First-principles data

Ca5V3O12 (space group Pnma) by r2SCAN+U => Bader partial charge averaged over Ca sites 1.63 e, Bader partial charge averaged over V sites 2.18 e, Bader partial charge averaged over O sites -1.22 e